First-principles data

Q: What does RPA@r2SCAN give for the molybdenum zirconium niobium nitride MoZrNbN2 [R3m]?
A: The ΔEf is -1.00 eV per atom.

Task: estimate the HSE06 result for the niobium molybdenum nitride NbMo5N3 [P3m1].
Answer: ΔEf -0.31 eV per atom

Q: What does vdW-DF-cx give for ordered Ge0.8Sn0.2O [I4] (remark: doubtful: it includes the strain energy of another functional's geometry)?
A: The ΔEf is -1.01 eV per atom.

Task: estimate the r²SCAN result for Hf2AlN [R3m].
Answer: ΔEf -1.20 eV per atom

Task: estimate the PBEsol result for HgS [P3m1].
Answer: ΔEf -0.20 eV per atom
When HgS (cinnabar, P3121) is measured, the formation enthalpy is -13.9 kcal/mol (298 K).

Q: What does LDA give for ScSbSTe2 [Cm] (remark: doubtful: it includes the strain energy of another functional's geometry)?
A: The ΔEf is -0.44 eV per atom.

Q: What does optB86b-vdW give for the zirconium zinc phosphide Zr3ZnP [Cmcm] (remark: doubtful: it includes the strain energy of another functional's geometry)?
A: The ΔEf is -0.68 eV per atom.

Q: What does r²SCAN give for the lead tin sulfide Pb3SnS4 [C2/m] (ordered, space group C2/m, 46% unlike pairs)?
A: The ΔEf is -0.60 eV per atom.

Task: estimate the r²SCAN result for OsF2I2 [Cmmm] (remark: doubtful: it includes the strain energy of another functional's geometry).
Answer: ΔEf -1.05 eV per atom

Task: estimate the HSE06 result for Y3ScGeBiS2 [Pm].
Answer: ΔEf -1.55 eV per atom

Task: estimate the r²SCAN result for Ni5Sn intermetallic [C2/m] (ferromagnetic).
Answer: ΔEf -0.04 eV per atom

Q: What does PBEsol give for post-perovskite RhCaO3?
A: The ΔEf is -1.83 eV per atom.

Task: estimate the LDA result for the cesium scandium bromide Cs3ScBr6 [Fm-3m] (remark: doubtful: it includes the strain energy of another functional's geometry).
Answer: ΔEf -2.02 eV per atom

Task: estimate the rMS-RPBEl result for CoMn intermetallic [P4/mmm].
Answer: ΔEf 0.02 eV per atom

Q: What does PET-OMat-S (machine-learned potential) give for Ga3AsSeS2 [Cm] (remark: doubtful: it includes the strain energy of another functional's geometry)?
A: The ΔEf is -0.13 eV per atom.

Q: What does PBEsol give for CuBiBaTe2Se [Cmc2_1]?
A: The ΔEf is -0.74 eV per atom.